First-principles data

Compound & Space group & Theory & Absorption cross section per particle volume (C$_{abs}$/V) for a small sphere immersed in water, 400 to 700 nm [μm²/μm³] & Absorption cross section per particle volume (C$_{abs}$/V) for a small sphere immersed in water, 700 to 1350 nm [μm²/μm³] \\
\hline
MnCoRh2 & P4/mmm & r2SCAN meta-GGA & 14 & 4.4 \\
Al$_2$GaNi$_5$ & Cmmm & r2SCAN meta-GGA & 22 & 3.8 \\
Rh$_4$Y$_3$Ge$_4$ & Immm & r2SCAN meta-GGA & 22 & 5.2 \\
Y$_2$Si$_3$ & Cmcm & r2SCAN meta-GGA & 17 & 4.7 \\
NbZr$_3$Sc$_2$N$_6$ & C2/m & r2SCAN meta-GGA & 53 & 2.1 \\
PtMg$_2$Ca & Pnma & r2SCAN meta-GGA & 30 & 4.5 \\
V2CoAl & I4/mmm & r2SCAN meta-GGA & 9.3 & 3.8 \\
Al$_6$Au$_3$Sr$_2$ & P$\bar{6}$2m & r2SCAN meta-GGA & 19 & 4.2 \\
Ga$_2$MnAsO$_8$ & Cmmm & r2SCAN+U & 5.0 & 5.4 \\
CoV$_2$Ti$_2$ & I4/mmm & r2SCAN meta-GGA & 12 & 4.3 \\
In$_2$Au$_3$Ag$_7$ & Cmmm & r2SCAN meta-GGA & 24 & 1.7 \\
PtMg$_4$Sr & Pmma & r2SCAN meta-GGA & 28 & 4.4 \\
Sn$_2$Ir$_2$La & P4/nmm & r2SCAN meta-GGA & 18 & 6.0 \\
Ga$_8$Mg$_3$La$_3$ & Immm & r2SCAN meta-GGA & 11 & 3.7 \\
CrVP$_2$ & P$\bar{3}$m1 & r2SCAN meta-GGA & 14 & 4.8 \\
AlRh$_3$Ca$_2$Si$_4$ & P$\bar{4}$m2 & r2SCAN meta-GGA & 28 & 4.4 \\
TiAg$_3$S$_4$ & P$\bar{4}$3m & r2SCAN+rVV10 & 3.7 & 3.0 \\
Ir$_6$SrSi$_4$ & P$\bar{6}$m2 & r2SCAN meta-GGA & 12 & 4.7 \\
Ru$_6$ZrY$_5$ & Immm & r2SCAN meta-GGA & 17 & 8.8 \\
Ag$_2$Ir$_2$Y$_5$ & Cmce & r2SCAN meta-GGA & 20 & 5.4 \\
Al$_{12}$Ni & Im$\bar{3}$ & r2SCAN meta-GGA & 5.2 & 1.3 \\
ordered Ga$_{0.75}$Al$_{0.25}$ & Imm2 & r2SCAN meta-GGA & 1.2 & 0.31 \\
Al$_2$Ni$_3$Si & Cmmm & r2SCAN meta-GGA & 16 & 6.4 \\
Pt6CuIn & P4/mmm & r2SCAN meta-GGA & 15 & 3.7 \\
Ga$_5$AuMg & P4/mmm & r2SCAN meta-GGA & 7.1 & 1.9 \\
Sc$_4$PS$_2$ & Cmcm & r2SCAN meta-GGA & 25 & 8.5 \\
ZnNiCa & Imma & r2SCAN meta-GGA & 23 & 6.0 \\
BiSn$_2$Rb$_2$P & P3m1 & r2SCAN+rVV10 & 7.7 & 1.9 \\
HfAu3 & I4/mmm & r2SCAN meta-GGA & 20 & 5.6 \\
ordered Zr$_{0.75}$Ti$_{0.25}$Au & P4mm & r2SCAN meta-GGA & 13 & 4.5 \\
CuCaGe & Pnma & r2SCAN meta-GGA & 13 & 7.8 \\
Zn$_3$Rh$_2$Ti$_2$ & C2/m & r2SCAN meta-GGA & 13 & 4.6 \\